Calculated properties

* hexagonal DyS6Ta3 in P6322: DFT-HSE06 (remark: 4f levels left out) calculated smallest direct gap 1.47 eV
* monoclinic Mn2O6Ti in C2/m: r2SCAN+U frequency of the lowest Γ-point optical mode 141 1/cm
* trigonal In3S4 in P3m1: linear response in r2SCAN electron-phonon coupling constant λ (r2SCAN) 0.42
* cubic Ba6O8Zr in Fm-3m: DFT-r2SCAN density 5.54 g/cm^3, E_compound − E_competing phases 57 meV/atom, cohesive energy per atom 5.70 eV/atom
* orthorhombic AuKS in Ccc2: HSEsol net magnetization 0.00 μB per atom
* tetragonal ordered Mg0.75Hg0.25S in P-4m2: DFT-r2SCAN bulk modulus B0 59 GPa
* tetragonal AsGeTi in P4/nmm: DFT-PBEsol G-modulus 90 GPa, Young's modulus of elasticity 219 GPa
* tetragonal CoGa8Ni in P4/mmm, (001)-oriented surface, spin-unpolarized: DFT-r2SCAN E_vac − EF 3.91 eV
* tetragonal Au18Ba5La6Mg16Sr2Te13 in P4/mmm, wavelength: 633, thickness: 10: r2SCAN, for the best-conducting or the mean polarisation (remark: above a zero of ε1 at 2.82 eV that is too damped to count) lowest plasmon energy for the most conductive or the average polarisation 10.17 eV
* tetragonal Al2FeN3 in I-4m2, temperature: 300: Boltzmann equation in r2SCAN ⟨Γ/ω⟩ (phonon BTE, r2SCAN, 300 K) 0.28 %, coherence fraction κC/(κP + κC) at 300 K from r2SCAN BTE calculations 0.05 %
* Hf3OS5 in P21/m: r2SCAN+rVV10 mh* along the heaviest direction 6.15 m_e, vertical energy spacing from the valence band edge to the next band below 0.25 eV, closest approach in energy of the top valence band to the next lower band around the VBM 0.12 eV, energy separation between the VBM and the opposite-spin valence band edge 0.00 eV
* cubic TaZn3 in Pm-3m, spin-orbit: if heavy: the Boltzmann equation for a metal (on r2SCAN's electron-phonon coupling, with PBEsol's spin-orbit correction) intrinsic (phonon-limited) resistivity ρe-ph at T = 300 K (r²SCAN plus SOC correction, if any) 11.95 micro-ohm cm, lowest principal value of ρe-ph at 300 K from r2SCAN with any correction for spin-orbit interaction 11.95 micro-ohm cm, maximum-to-minimum directional resistivity ratio from r2SCAN with any spin-orbit coupling correction 1.00, electron mean free path λ at 300 K (r2SCAN, with any SOC correction) 14.0 nm, Drude momentum relaxation time of electrons at 300 K in r2SCAN, with any spin-orbit coupling correction included 18.2 fs, line resistivity at 8 nm linewidth and 300 K (square cross-section, r2SCAN with any spin-orbit coupling correction) 33.5 micro-ohm cm
* AgHg2AlTe4 in I-42m: DFT-HSE06 calculated smallest direct gap 0.97 eV
* orthorhombic BaMnO3 in Pnma: DFT-HSE06 calculated energy band gap 4.13 eV
* monoclinic ordered RbIn0.5Al0.5Sn2 in P21, temperature: 900, bands: hse06, carriers: electrons, doping: 19: phonons at Γ and the response to a field (r2SCAN) static relative permittivity supplied to AMSET 21.1, polar phonon effective energy ħω_eff 7 meV
* triclinic Re5TaTe8 in P1: r2SCAN+rVV10 density 9.99 g/cm^3, cohesive energy per atom 4.98 eV/atom